silver tantalate in No. 221 by GGA-PBEsol -> theoretical band gap 1.60 eV